Calculated properties

crystal & case & method & remark & result \\
\hline
gaseous BMe2(NMe3) & name: dimethyl(trimethylamine)boron & binary-encounter-Bethe (BEB) theory on G0W0 levels//ωB97X-D3(BJ) & not checked against measurements & 8 eV total electron ionisation (EI) cross-section 1.02 Å²; 10 eV total electron ionisation (EI) cross-section 1.57 Å²; 12 eV total electron ionisation (EI) cross-section 2.30 Å²; 15 eV total electron ionisation (EI) cross-section 4.29 Å²; 20 eV total electron ionisation (EI) cross-section 8.88 Å²; 30 eV total electron ionisation (EI) cross-section 15.5 Å² \\
amorphous In-Zn-O with In:Zn = 1:2 & O atom (bonded to 2 In and 2 Zn at 2.04 to 2.13 Å), no defects, quench #5 & DFT-r2SCAN & such values missed their lab check; a learned potential made the glass & ¹⁷O quadrupole coupling constant (C_Q) -1.64 MHz; EFG tensor asymmetry 0.51 \\